Relaxed structures from a DFT study of a neutral S atom on Si's site in clean Si(001)-2×1, calculated in a cell of four dimers

They can include metastable forms and reference structures, such as a clean host or a free molecule. Learned potentials proposed many of the starting structures, and made any amorphous part.

A slab (H16SSi111), relaxed in r2SCAN+rVV10 with the first 32 atoms held:
128
Lattice="10.8716 0 0 0 10.8716 0 0 0 32.5" pbc="T T F"
H 3.276 0.558 6
H 8.711 0.558 6
H 4.878 2.16 6
H 10.314 2.16 6
H 0.558 3.276 6
H 5.994 3.276 6
H 2.16 4.878 6
H 7.596 4.878 6
H 3.276 5.994 6
H 8.711 5.994 6
H 4.878 7.596 6
H 10.314 7.596 6
H 0.558 8.711 6
H 5.994 8.711 6
H 2.16 10.314 6
H 7.596 10.314 6
Si 4.077 1.359 6.968
Si 9.513 1.359 6.968
Si 1.359 4.077 6.968
Si 6.795 4.077 6.968
Si 4.077 6.795 6.968
Si 9.513 6.795 6.968
Si 1.359 9.513 6.968
Si 6.795 9.513 6.968
Si 0 0 8.327
Si 5.436 0 8.327
Si 2.718 2.718 8.327
Si 8.154 2.718 8.327
Si 0 5.436 8.327
Si 5.436 5.436 8.327
Si 2.718 8.154 8.327
Si 8.154 8.154 8.327
Si 1.359 1.359 9.68
Si 6.794 1.36 9.688
Si 4.078 4.076 9.688
Si 9.513 4.077 9.68
Si 1.359 6.795 9.688
Si 6.795 6.795 9.679
Si 4.077 9.513 9.679
Si 9.513 9.513 9.688
Si 8.153 0.001 11.048
Si 0 2.718 11.033
Si 2.718 5.435 11.048
Si 8.154 5.437 11.034
Si 0 8.154 11.05
Si 5.436 8.154 11.033
Si 2.717 10.87 11.034
Si 5.436 2.718 11.052
Si 4.068 1.351 12.401
Si 9.518 1.365 12.398
Si 1.353 4.071 12.398
Si 6.803 4.085 12.401
Si 4.083 6.801 12.398
Si 9.507 6.789 12.401
Si 1.365 9.518 12.401
Si 6.788 9.507 12.398
Si 0.008 0.011 13.758
Si 2.705 2.708 13.758
Si 8.166 2.728 13.758
Si 5.447 5.449 13.757
Si 10.863 5.425 13.758
Si 8.145 8.149 13.758
Si 2.726 8.159 13.758
Si 5.424 10.859 13.757
Si 1.353 1.361 15.148
Si 6.793 1.359 15.082
Si 4.079 4.076 15.082
Si 9.518 4.076 15.148
Si 1.358 6.792 15.091
Si 6.797 6.8 15.144
Si 4.074 9.507 15.144
Si 9.513 9.516 15.09
Si 8.151 0.009 16.432
Si 5.436 2.718 16.429
Si 2.72 5.427 16.432
Si 0 8.154 16.435
Si -0.001 2.718 16.532
Si 8.162 5.443 16.508
Si 5.436 8.153 16.52
Si 2.71 10.865 16.508
Si 9.472 1.327 17.847
Si 4.1 1.385 17.816
Si 1.398 4.109 17.847
Si 6.772 4.051 17.815
Si 4.043 6.754 17.83
Si 9.545 6.825 17.835
Si 1.326 9.483 17.834
Si 6.828 9.552 17.83
Si 5.45 0.039 19.184
Si 2.753 2.72 19.199
Si 8.118 2.716 19.2
Si 5.422 5.394 19.185
Si 0.052 5.484 19.197
Si 2.677 8.104 19.177
Si 8.194 8.204 19.179
Si 10.819 10.824 19.195
Si 1.33 1.351 20.448
Si 9.541 4.085 20.448
Si 6.795 6.816 20.419
Si 4.077 9.489 20.418
Si 6.815 1.339 20.625
Si 4.055 4.094 20.626
Si 1.376 6.8 20.666
Si 9.496 9.51 20.666
Si 8.194 5.495 21.709
Si 5.435 8.152 21.748
Si 2.679 10.813 21.706
Si 0.001 2.718 21.791
S 5.433 2.713 22.004
Si 8.14 0 22.099
Si 2.734 5.439 22.098
Si 0.001 8.156 22.081
Si 4.016 1.041 23.267
Si 9.658 1.368 23.317
Si 1.214 4.075 23.315
Si 6.859 4.403 23.278
Si 9.512 6.639 23.302
Si 4.232 6.844 23.292
Si 6.64 9.464 23.286
Si 1.362 9.672 23.302
Si 2.025 2.018 23.973
Si 8.852 3.427 23.982
Si 7.453 7.415 24.038
Si 3.422 8.897 24.032
Si 0.467 0.466 24.756
Si 10.414 4.978 24.76
Si 5.824 5.897 24.801
Si 5.05 10.417 24.791

A slab (H16SSi111), relaxed in r2SCAN+rVV10 with the first 32 atoms held:
128
Lattice="10.8716 0 0 0 10.8716 0 0 0 32.5" pbc="T T F"
H 3.276 0.558 6
H 8.711 0.558 6
H 4.878 2.16 6
H 10.314 2.16 6
H 0.558 3.276 6
H 5.994 3.276 6
H 2.16 4.878 6
H 7.596 4.878 6
H 3.276 5.994 6
H 8.711 5.994 6
H 4.878 7.596 6
H 10.314 7.596 6
H 0.558 8.711 6
H 5.994 8.711 6
H 2.16 10.314 6
H 7.596 10.314 6
Si 4.077 1.359 6.968
Si 9.513 1.359 6.968
Si 1.359 4.077 6.968
Si 6.795 4.077 6.968
Si 4.077 6.795 6.968
Si 9.513 6.795 6.968
Si 1.359 9.513 6.968
Si 6.795 9.513 6.968
Si 0 0 8.327
Si 5.436 0 8.327
Si 2.718 2.718 8.327
Si 8.154 2.718 8.327
Si 0 5.436 8.327
Si 5.436 5.436 8.327
Si 2.718 8.154 8.327
Si 8.154 8.154 8.327
Si 1.359 1.359 9.679
Si 6.794 1.36 9.688
Si 4.077 4.076 9.688
Si 9.513 4.077 9.679
Si 1.359 6.795 9.688
Si 6.795 6.795 9.68
Si 4.077 9.512 9.679
Si 9.513 9.513 9.688
Si 8.153 0.001 11.048
Si 0 2.718 11.033
Si 2.719 5.436 11.048
Si 8.155 5.436 11.035
Si 0 8.154 11.05
Si 5.436 8.154 11.034
Si 2.717 10.87 11.033
Si 5.434 2.717 11.052
Si 4.068 1.349 12.402
Si 9.518 1.366 12.398
Si 1.353 4.071 12.398
Si 6.801 4.084 12.399
Si 4.084 6.8 12.398
Si 9.508 6.789 12.402
Si 1.365 9.519 12.401
Si 6.789 9.507 12.398
Si 0.006 0.008 13.757
Si 2.703 2.706 13.757
Si 8.164 2.729 13.757
Si 5.447 5.447 13.758
Si 10.868 5.428 13.758
Si 8.144 8.147 13.759
Si 2.729 8.162 13.757
Si 5.426 10.858 13.759
Si 1.35 1.358 15.146
Si 6.794 1.359 15.084
Si 4.077 4.073 15.081
Si 9.514 4.081 15.142
Si 1.364 6.796 15.091
Si 6.796 6.798 15.146
Si 4.08 9.504 15.148
Si 9.512 9.513 15.092
Si 8.145 0.001 16.436
Si 5.437 2.72 16.43
Si 2.727 5.431 16.432
Si 0.003 8.154 16.436
Si 10.86 2.718 16.519
Si 8.165 5.448 16.512
Si 5.438 8.146 16.53
Si 2.714 10.866 16.504
Si 9.462 1.33 17.84
Si 4.103 1.383 17.815
Si 1.385 4.113 17.821
Si 6.771 4.058 17.816
Si 4.052 6.746 17.848
Si 9.549 6.832 17.843
Si 1.334 9.483 17.829
Si 6.834 9.538 17.845
Si 5.445 0.024 19.184
Si 2.74 2.735 19.166
Si 8.101 2.713 19.201
Si 5.441 5.396 19.211
Si 0.051 5.476 19.19
Si 2.675 8.098 19.184
Si 8.208 8.202 19.213
Si 10.821 10.831 19.172
Si 1.327 1.365 20.412
Si 9.523 4.088 20.436
Si 4.08 9.475 20.43
Si 6.817 6.813 20.474
Si 6.792 1.329 20.628
Si 4.041 4.083 20.609
Si 1.371 6.785 20.665
Si 9.528 9.541 20.674
Si 0.008 2.735 21.749
Si 2.675 10.839 21.673
Si 8.239 5.496 21.764
Si 5.459 8.178 21.791
S 5.357 2.665 21.962
Si 8.181 0.051 22.107
Si 2.752 5.444 22.092
Si 0.032 8.171 22.083
Si 3.828 1.31 23.177
Si 9.585 1.55 23.328
Si 1.326 3.957 23.253
Si 9.404 6.821 23.326
Si 4.151 6.944 23.322
Si 6.839 9.387 23.31
Si 1.558 9.526 23.293
Si 7.232 4.16 23.408
Si 4.787 10.204 23.95
Si 0.786 0.725 23.979
Si 6.22 6.16 24.031
Si 10.187 4.775 24.116
Si 2.326 2.347 24.699
Si 3.235 8.649 24.742
Si 7.748 7.756 24.773
Si 8.719 3.123 24.92

A slab (H16SSi111), relaxed in r2SCAN+rVV10 with the first 32 atoms held:
128
Lattice="10.8716 0 0 0 10.8716 0 0 0 32.5" pbc="T T F"
H 3.276 0.558 6
H 8.711 0.558 6
H 4.878 2.16 6
H 10.314 2.16 6
H 0.558 3.276 6
H 5.994 3.276 6
H 2.16 4.878 6
H 7.596 4.878 6
H 3.276 5.994 6
H 8.711 5.994 6
H 4.878 7.596 6
H 10.314 7.596 6
H 0.558 8.711 6
H 5.994 8.711 6
H 2.16 10.314 6
H 7.596 10.314 6
Si 4.077 1.359 6.968
Si 9.513 1.359 6.968
Si 1.359 4.077 6.968
Si 6.795 4.077 6.968
Si 4.077 6.795 6.968
Si 9.513 6.795 6.968
Si 1.359 9.513 6.968
Si 6.795 9.513 6.968
Si 0 0 8.327
Si 5.436 0 8.327
Si 2.718 2.718 8.327
Si 8.154 2.718 8.327
Si 0 5.436 8.327
Si 5.436 5.436 8.327
Si 2.718 8.154 8.327
Si 8.154 8.154 8.327
Si 1.359 1.359 9.681
Si 6.795 1.359 9.686
Si 4.077 4.077 9.686
Si 9.512 4.077 9.681
Si 1.359 6.795 9.686
Si 6.795 6.794 9.681
Si 4.077 9.512 9.681
Si 9.513 9.513 9.686
Si 2.718 0 11.036
Si 8.154 0 11.046
Si 0 2.719 11.035
Si 5.435 2.718 11.047
Si 2.718 5.436 11.047
Si 8.154 5.436 11.038
Si 0 8.154 11.047
Si 5.436 8.153 11.035
Si 4.072 1.354 12.4
Si 9.518 1.363 12.399
Si 1.354 4.073 12.399
Si 6.799 4.079 12.401
Si 4.082 6.799 12.399
Si 9.508 6.792 12.401
Si 1.364 9.517 12.4
Si 6.79 9.508 12.399
Si 0.007 0.008 13.757
Si 2.709 2.71 13.757
Si 8.16 2.721 13.759
Si 5.441 5.441 13.758
Si 10.866 5.431 13.758
Si 2.727 8.162 13.757
Si 8.147 8.15 13.759
Si 5.429 10.864 13.758
Si 1.359 1.356 15.139
Si 6.795 1.354 15.098
Si 4.074 4.074 15.095
Si 9.514 4.076 15.133
Si 1.362 6.798 15.095
Si 6.794 6.795 15.134
Si 4.077 9.515 15.139
Si 9.512 9.518 15.098
Si 5.429 2.709 16.442
Si 2.718 5.436 16.444
Si 0.007 8.163 16.442
Si 2.718 0 16.509
Si 8.154 0 16.458
Si 10.87 2.718 16.501
Si 8.154 5.436 16.497
Si 5.437 8.153 16.502
Si 9.495 1.345 17.842
Si 4.097 1.377 17.842
Si 1.384 4.092 17.829
Si 6.768 4.052 17.817
Si 4.052 6.78 17.829
Si 9.539 6.819 17.817
Si 1.338 9.494 17.842
Si 6.812 9.527 17.843
Si 5.46 0.019 19.199
Si 8.095 2.685 19.195
Si 2.749 2.753 19.197
Si 5.388 5.382 19.175
Si 0.049 5.49 19.174
Si 2.688 8.119 19.198
Si 8.212 8.187 19.195
Si 10.847 10.854 19.199
Si 9.557 4.056 20.41
Si 6.75 6.816 20.411
Si 1.353 1.381 20.471
Si 4.083 9.492 20.472
Si 6.786 1.338 20.651
Si 4.073 4.084 20.652
Si 1.363 6.787 20.651
Si 9.521 9.533 20.651
S 8.153 5.435 21.595
Si 2.717 0 21.782
Si 10.863 2.728 21.834
Si 5.442 8.143 21.835
Si 5.442 2.725 22.02
Si 10.863 8.145 22.018
Si 8.153 10.87 22.049
Si 2.718 5.436 22.059
Si 9.348 6.745 23.246
Si 3.947 1.363 23.302
Si 9.5 1.486 23.302
Si 1.357 3.954 23.322
Si 6.953 4.124 23.253
Si 4.081 6.916 23.32
Si 6.807 9.382 23.304
Si 1.487 9.506 23.301
Si 0.673 0.681 24.011
Si 10.173 4.728 24.036
Si 4.763 10.188 24.011
Si 6.129 6.134 24.052
Si 2.248 2.25 24.712
Si 8.551 3.182 24.691
Si 7.755 7.684 24.693
Si 3.188 8.619 24.709

A slab (H16SSi111), relaxed in r2SCAN+rVV10 with the first 32 atoms held:
128
Lattice="10.8716 0 0 0 10.8716 0 0 0 32.5" pbc="T T F"
H 3.276 0.558 6
H 8.711 0.558 6
H 4.878 2.16 6
H 10.314 2.16 6
H 0.558 3.276 6
H 5.994 3.276 6
H 2.16 4.878 6
H 7.596 4.878 6
H 3.276 5.994 6
H 8.711 5.994 6
H 4.878 7.596 6
H 10.314 7.596 6
H 0.558 8.711 6
H 5.994 8.711 6
H 2.16 10.314 6
H 7.596 10.314 6
Si 4.077 1.359 6.968
Si 9.513 1.359 6.968
Si 1.359 4.077 6.968
Si 6.795 4.077 6.968
Si 4.077 6.795 6.968
Si 9.513 6.795 6.968
Si 1.359 9.513 6.968
Si 6.795 9.513 6.968
Si 0 0 8.327
Si 5.436 0 8.327
Si 2.718 2.718 8.327
Si 8.154 2.718 8.327
Si 0 5.436 8.327
Si 5.436 5.436 8.327
Si 2.718 8.154 8.327
Si 8.154 8.154 8.327
Si 1.359 1.359 9.68
Si 6.795 1.359 9.687
Si 4.077 4.077 9.687
Si 9.512 4.078 9.681
Si 1.359 6.795 9.687
Si 6.796 6.794 9.681
Si 4.077 9.512 9.68
Si 9.513 9.513 9.687
Si 2.718 0 11.035
Si 8.154 0 11.047
Si -0.001 2.719 11.034
Si 5.435 2.718 11.048
Si 2.718 5.436 11.047
Si 8.154 5.436 11.038
Si 0 8.154 11.048
Si 5.437 8.153 11.034
Si 4.071 1.353 12.4
Si 9.518 1.364 12.398
Si 1.353 4.072 12.399
Si 6.799 4.08 12.402
Si 4.083 6.8 12.399
Si 9.509 6.791 12.402
Si 1.364 9.518 12.4
Si 6.789 9.507 12.398
Si 0.007 0.009 13.757
Si 2.706 2.708 13.757
Si 8.162 2.723 13.759
Si 5.44 5.441 13.759
Si 10.867 5.43 13.759
Si 8.145 8.148 13.759
Si 2.73 8.164 13.757
Si 5.429 10.863 13.757
Si 1.358 1.356 15.142
Si 6.796 1.354 15.094
Si 4.07 4.073 15.092
Si 9.515 4.077 15.137
Si 1.366 6.798 15.092
Si 6.793 6.795 15.137
Si 4.078 9.515 15.142
Si 9.512 9.517 15.094
Si 5.426 2.708 16.435
Si 2.718 5.436 16.446
Si 0.01 8.164 16.435
Si 2.718 0 16.513
Si 8.154 0 16.453
Si -0.001 2.719 16.508
Si 8.154 5.436 16.502
Si 5.437 8.153 16.508
Si 9.493 1.339 17.842
Si 4.099 1.382 17.842
Si 6.762 4.047 17.813
Si 1.384 4.096 17.837
Si 4.051 6.776 17.836
Si 9.546 6.824 17.813
Si 1.337 9.49 17.841
Si 6.814 9.532 17.842
Si 5.458 0.021 19.199
Si 8.078 2.671 19.188
Si 2.759 2.763 19.2
Si 5.393 5.379 19.183
Si 0.043 5.493 19.183
Si 2.677 8.108 19.2
Si 8.229 8.201 19.188
Si 10.849 10.85 19.199
Si 9.519 4.062 20.391
Si 6.788 6.81 20.391
Si 1.352 1.392 20.456
Si 4.084 9.478 20.457
Si 6.779 1.337 20.664
Si 4.073 4.09 20.671
Si 1.362 6.783 20.672
Si 9.529 9.534 20.664
S 8.154 5.436 21.603
Si 2.718 0 21.775
Si 10.861 2.746 21.815
Si 5.448 8.126 21.817
Si 5.447 2.733 22.045
Si 10.86 8.139 22.047
Si 8.154 0 22.061
Si 2.718 5.436 22.09
Si 3.94 1.364 23.301
Si 9.499 1.51 23.304
Si 1.303 3.971 23.321
Si 6.95 4.116 23.308
Si 9.357 6.756 23.309
Si 4.132 6.902 23.321
Si 6.809 9.363 23.305
Si 1.497 9.509 23.301
Si 0.677 0.692 24.025
Si 4.761 10.182 24.027
Si 10.221 4.832 24.281
Si 6.088 6.043 24.277
Si 2.238 2.265 24.68
Si 8.562 3.189 24.702
Si 7.745 7.684 24.704
Si 3.199 8.609 24.681

A slab (H16SSi111), relaxed in r2SCAN+rVV10 with the first 32 atoms held:
128
Lattice="10.8716 0 0 0 10.8716 0 0 0 32.5" pbc="T T F"
H 3.276 0.558 6
H 8.711 0.558 6
H 4.878 2.16 6
H 10.314 2.16 6
H 0.558 3.276 6
H 5.994 3.276 6
H 2.16 4.878 6
H 7.596 4.878 6
H 3.276 5.994 6
H 8.711 5.994 6
H 4.878 7.596 6
H 10.314 7.596 6
H 0.558 8.711 6
H 5.994 8.711 6
H 2.16 10.314 6
H 7.596 10.314 6
Si 4.077 1.359 6.968
Si 9.513 1.359 6.968
Si 1.359 4.077 6.968
Si 6.795 4.077 6.968
Si 4.077 6.795 6.968
Si 9.513 6.795 6.968
Si 1.359 9.513 6.968
Si 6.795 9.513 6.968
Si 0 0 8.327
Si 5.436 0 8.327
Si 2.718 2.718 8.327
Si 8.154 2.718 8.327
Si 0 5.436 8.327
Si 5.436 5.436 8.327
Si 2.718 8.154 8.327
Si 8.154 8.154 8.327
Si 1.359 1.359 9.681
Si 6.795 1.359 9.686
Si 4.077 4.077 9.686
Si 9.512 4.077 9.681
Si 1.359 6.795 9.686
Si 6.795 6.794 9.681
Si 4.077 9.513 9.681
Si 9.513 9.513 9.686
Si 2.718 0 11.036
Si 8.154 0 11.047
Si -0.001 2.718 11.036
Si 5.436 2.718 11.047
Si 2.718 5.436 11.046
Si 8.154 5.436 11.038
Si 0 8.154 11.047
Si 5.436 8.153 11.035
Si 4.072 1.354 12.4
Si 9.517 1.364 12.399
Si 1.355 4.072 12.399
Si 6.797 4.081 12.401
Si 4.081 6.8 12.399
Si 9.51 6.791 12.401
Si 1.364 9.518 12.4
Si 6.791 9.508 12.399
Si 0.008 0.009 13.757
Si 2.71 2.711 13.758
Si 8.158 2.723 13.758
Si 5.439 5.442 13.759
Si 10.868 5.429 13.759
Si 8.149 8.148 13.758
Si 2.726 8.161 13.758
Si 5.427 10.862 13.757
Si 1.361 1.359 15.139
Si 6.792 1.356 15.095
Si 4.072 4.077 15.098
Si 9.513 4.076 15.133
Si 1.364 6.795 15.098
Si 6.794 6.796 15.134
Si 4.075 9.513 15.139
Si 9.516 9.515 15.095
Si 8.154 0 16.444
Si 5.426 2.711 16.442
Si 0.009 8.161 16.442
Si 2.718 0 16.509
Si 0 2.719 16.502
Si 2.718 5.436 16.458
Si 8.154 5.436 16.497
Si 5.436 8.152 16.502
Si 9.498 1.334 17.829
Si 4.095 1.379 17.842
Si 1.373 4.095 17.842
Si 6.77 4.05 17.817
Si 4.063 6.777 17.843
Si 9.537 6.821 17.817
Si 1.341 9.492 17.842
Si 6.81 9.538 17.829
Si 5.47 0.03 19.198
Si 2.736 2.743 19.199
Si 8.1 2.67 19.174
Si 5.403 5.377 19.195
Si 0.033 5.495 19.195
Si 2.7 8.129 19.199
Si 8.208 8.202 19.175
Si 10.837 10.841 19.197
Si 9.533 4.033 20.41
Si 6.774 6.839 20.411
Si 1.337 1.365 20.471
Si 4.098 9.507 20.472
Si 6.803 1.355 20.651
Si 4.056 4.069 20.651
Si 1.38 6.803 20.651
Si 9.505 9.517 20.652
S 8.154 5.436 21.595
Si 2.718 0.001 21.782
Si 10.861 2.726 21.834
Si 5.446 8.147 21.835
Si 5.445 2.726 22.018
Si 2.719 5.437 22.049
Si 10.864 8.147 22.02
Si 8.154 0 22.059
Si 6.844 4.24 23.247
Si 4.083 1.231 23.301
Si 9.636 1.361 23.322
Si 1.231 4.089 23.302
Si 9.465 6.636 23.251
Si 4.207 6.782 23.303
Si 6.674 9.509 23.32
Si 1.354 9.642 23.302
Si 2.037 2.045 24.011
Si 8.86 3.415 24.039
Si 3.401 8.827 24.011
Si 7.455 7.46 24.05
Si 0.468 0.47 24.711
Si 10.406 5.038 24.691
Si 5.905 5.834 24.693
Si 4.97 10.402 24.709

A slab (H16SSi111), relaxed in r2SCAN+rVV10 with the first 32 atoms held:
128
Lattice="10.8716 0 0 0 10.8716 0 0 0 32.5" pbc="T T F"
H 3.276 0.558 6
H 8.711 0.558 6
H 4.878 2.16 6
H 10.314 2.16 6
H 0.558 3.276 6
H 5.994 3.276 6
H 2.16 4.878 6
H 7.596 4.878 6
H 3.276 5.994 6
H 8.711 5.994 6
H 4.878 7.596 6
H 10.314 7.596 6
H 0.558 8.711 6
H 5.994 8.711 6
H 2.16 10.314 6
H 7.596 10.314 6
Si 4.077 1.359 6.968
Si 9.513 1.359 6.968
Si 1.359 4.077 6.968
Si 6.795 4.077 6.968
Si 4.077 6.795 6.968
Si 9.513 6.795 6.968
Si 1.359 9.513 6.968
Si 6.795 9.513 6.968
Si 0 0 8.327
Si 5.436 0 8.327
Si 2.718 2.718 8.327
Si 8.154 2.718 8.327
Si 0 5.436 8.327
Si 5.436 5.436 8.327
Si 2.718 8.154 8.327
Si 8.154 8.154 8.327
Si 1.359 1.359 9.68
Si 6.795 1.359 9.687
Si 4.077 4.077 9.687
Si 9.512 4.078 9.681
Si 1.359 6.795 9.687
Si 6.796 6.794 9.681
Si 4.077 9.513 9.68
Si 9.513 9.513 9.687
Si 2.718 0 11.035
Si 8.154 0 11.047
Si -0.001 2.719 11.034
Si 5.436 2.718 11.048
Si 2.718 5.436 11.047
Si 8.154 5.436 11.038
Si 0 8.154 11.048
Si 5.437 8.153 11.034
Si 4.071 1.354 12.4
Si 9.518 1.365 12.399
Si 1.353 4.072 12.398
Si 6.798 4.081 12.402
Si 4.082 6.8 12.398
Si 9.509 6.791 12.402
Si 1.365 9.518 12.4
Si 6.79 9.507 12.399
Si 0.01 0.012 13.757
Si 2.709 2.711 13.757
Si 8.159 2.722 13.759
Si 5.441 5.444 13.759
Si 10.866 5.427 13.759
Si 8.148 8.149 13.759
Si 2.727 8.161 13.757
Si 5.426 10.86 13.757
Si 1.362 1.36 15.142
Si 6.791 1.352 15.092
Si 4.072 4.078 15.094
Si 9.513 4.075 15.137
Si 1.364 6.794 15.094
Si 6.795 6.797 15.137
Si 4.074 9.511 15.142
Si 9.516 9.519 15.092
Si 8.154 0 16.446
Si 5.426 2.708 16.435
Si 0.01 8.163 16.435
Si 2.718 0 16.513
Si 10.87 2.719 16.508
Si 2.718 5.436 16.453
Si 8.154 5.436 16.502
Si 5.437 8.153 16.508
Si 9.494 1.333 17.837
Si 4.1 1.381 17.841
Si 6.766 4.044 17.814
Si 1.379 4.096 17.842
Si 4.057 6.775 17.842
Si 9.542 6.828 17.814
Si 1.336 9.491 17.841
Si 6.813 9.538 17.837
Si 5.481 0.041 19.201
Si 2.74 2.741 19.199
Si 8.097 2.675 19.183
Si 5.389 5.361 19.188
Si 0.047 5.511 19.188
Si 2.696 8.131 19.199
Si 8.211 8.197 19.184
Si 10.826 10.83 19.2
Si 9.528 4.07 20.391
Si 6.78 6.801 20.392
Si 1.326 1.366 20.455
Si 4.11 9.506 20.457
Si 6.808 1.355 20.672
Si 4.056 4.06 20.664
Si 1.38 6.811 20.664
Si 9.5 9.517 20.672
S 8.155 5.436 21.604
Si 2.718 0 21.774
Si 10.844 2.729 21.816
Si 5.463 8.142 21.817
Si 5.451 2.729 22.046
Si 10.857 8.143 22.046
Si 8.154 0 22.092
Si 2.718 5.436 22.06
Si 4.08 1.222 23.3
Si 9.62 1.415 23.322
Si 1.209 4.091 23.304
Si 6.834 4.231 23.309
Si 9.474 6.642 23.309
Si 4.227 6.78 23.304
Si 6.687 9.457 23.322
Si 1.355 9.651 23.3
Si 2.028 2.044 24.027
Si 3.406 8.827 24.026
Si 8.759 3.369 24.281
Si 7.547 7.502 24.28
Si 0.454 0.48 24.681
Si 10.402 5.028 24.7
Si 5.905 5.844 24.702
Si 4.979 10.391 24.679

A slab (H16SSi111, net moment 1 μB), relaxed in r2SCAN+rVV10 with the first 32 atoms held:
128
Lattice="10.8716 0 0 0 10.8716 0 0 0 32.5" pbc="T T F"
H 3.276 0.558 6
H 8.711 0.558 6
H 4.878 2.16 6
H 10.314 2.16 6
H 0.558 3.276 6
H 5.994 3.276 6
H 2.16 4.878 6
H 7.596 4.878 6
H 3.276 5.994 6
H 8.711 5.994 6
H 4.878 7.596 6
H 10.314 7.596 6
H 0.558 8.711 6
H 5.994 8.711 6
H 2.16 10.314 6
H 7.596 10.314 6
Si 4.077 1.359 6.968
Si 9.513 1.359 6.968
Si 1.359 4.077 6.968
Si 6.795 4.077 6.968
Si 4.077 6.795 6.968
Si 9.513 6.795 6.968
Si 1.359 9.513 6.968
Si 6.795 9.513 6.968
Si 0 0 8.327
Si 5.436 0 8.327
Si 2.718 2.718 8.327
Si 8.154 2.718 8.327
Si 0 5.436 8.327
Si 5.436 5.436 8.327
Si 2.718 8.154 8.327
Si 8.154 8.154 8.327
Si 1.359 1.359 9.68
Si 6.795 1.359 9.687
Si 4.077 4.077 9.687
Si 9.512 4.078 9.681
Si 1.359 6.795 9.687
Si 6.795 6.794 9.68
Si 4.077 9.512 9.681
Si 9.513 9.513 9.687
Si 2.718 0 11.036
Si 8.154 0 11.047
Si 0 2.719 11.035
Si 5.435 2.718 11.047
Si 2.718 5.436 11.047
Si 8.153 5.436 11.038
Si 0 8.154 11.047
Si 5.437 8.153 11.035
Si 4.072 1.354 12.4
Si 9.518 1.364 12.399
Si 1.353 4.072 12.399
Si 6.799 4.08 12.401
Si 4.083 6.8 12.399
Si 9.508 6.792 12.401
Si 1.364 9.518 12.4
Si 6.79 9.507 12.399
Si 0.007 0.008 13.758
Si 2.707 2.708 13.757
Si 8.162 2.723 13.758
Si 5.44 5.441 13.759
Si 10.866 5.432 13.757
Si 8.146 8.149 13.761
Si 2.729 8.163 13.756
Si 5.429 10.863 13.757
Si 1.359 1.356 15.141
Si 6.796 1.355 15.095
Si 4.071 4.074 15.093
Si 9.515 4.077 15.135
Si 1.363 6.799 15.092
Si 6.793 6.794 15.137
Si 4.078 9.515 15.14
Si 9.512 9.517 15.099
Si 5.428 2.708 16.437
Si 2.715 5.436 16.443
Si 0.01 8.164 16.442
Si 2.719 0 16.512
Si 8.154 0.002 16.455
Si 0 2.72 16.505
Si 8.155 5.434 16.5
Si 5.436 8.153 16.505
Si 9.495 1.344 17.844
Si 4.099 1.381 17.841
Si 6.765 4.047 17.814
Si 1.384 4.093 17.835
Si 4.047 6.778 17.83
Si 9.545 6.819 17.816
Si 1.339 9.494 17.846
Si 6.811 9.534 17.84
Si 5.457 0.022 19.2
Si 8.085 2.675 19.194
Si 2.758 2.759 19.2
Si 5.388 5.38 19.17
Si 0.046 5.487 19.183
Si 2.683 8.113 19.202
Si 8.224 8.199 19.181
Si 10.853 10.86 19.203
Si 9.53 4.062 20.406
Si 6.763 6.824 20.377
Si 1.365 1.387 20.473
Si 4.088 9.482 20.466
Si 6.781 1.335 20.661
Si 4.079 4.086 20.661
Si 1.367 6.778 20.665
Si 9.531 9.532 20.651
S 8.144 5.449 21.576
Si 10.852 2.739 21.83
Si 5.447 8.129 21.808
Si 2.717 10.865 21.793
Si 5.444 2.723 22.039
Si 10.863 8.141 22.029
Si 2.736 5.442 22.078
Si 8.148 10.852 22.051
Si 3.954 1.348 23.313
Si 9.513 1.463 23.294
Si 1.367 3.951 23.336
Si 6.926 4.137 23.293
Si 9.318 6.774 23.25
Si 4.148 6.902 23.318
Si 6.812 9.345 23.305
Si 1.499 9.485 23.317
Si 0.687 0.661 24.012
Si 10.155 4.713 23.965
Si 4.755 10.155 24.001
Si 6.07 6.022 24.327
Si 2.253 2.237 24.723
Si 8.563 3.174 24.653
Si 7.751 7.667 24.712
Si 3.197 8.578 24.714
